Calculated properties

Formula	Symmetry	Method	Remark	Net moment [μB/atom]
Zn2Cr7Se3S6	P-31m	r2SCAN+U	-	1.56
Zr3P	P42/n	r²SCAN	-	0.00
TiNbB2	Amm2	r²SCAN	-	0.00
rocksaline MgMoN2	-	r²SCAN	-	0.00
Cd2TeF2	P-3m1	r2SCAN+rVV10	-	0.00
Y3BiTa2O12	P2/c	GGA-PBEsol	-	0.00
Ni9AlGe2	P4/mmm	r²SCAN	the magnetic order is undecided	0.12
Ti4SiN3	P63/mmc	r²SCAN	-	0.00